Calculations on LaAu2Sn2 in I4/mmm, No. 139 with DFT-r2SCAN (remark: without LO-TO splitting) yield a highest-frequency Γ mode without LO–TO splitting of 194 cm^-1. Calculations on RbNa2As in Fm-3m with r2SCANh yield a computed smallest direct gap of 1.578 eV. Calculations on Sn3S2Se4 in P-3m1, No. 164 (biaxial ε_∥ = +1.5%, (0001) plane) with rVV10 (remark: doubtful: it relaxed to a cell whose proportions differ from the given one's by over 8%) yield a strain energy per atom of 3.626 meV per atom and a mean in-plane normal stress in the tension-positive convention of 1.457 GPa. Calculations on PtCu2Al2 in Cm with EAM (force field) yield a Hill shear modulus of 38.27 GPa, a Hill-averaged Young's modulus of 103.9 GPa, an isotropic Poisson ratio (VRH) of 0.358, a polycrystalline longitudinal sound velocity of 4.368 km/s, a polycrystalline shear wave velocity of 2.056 km/s and a Debye temperature from elastic constants of 287.2 K.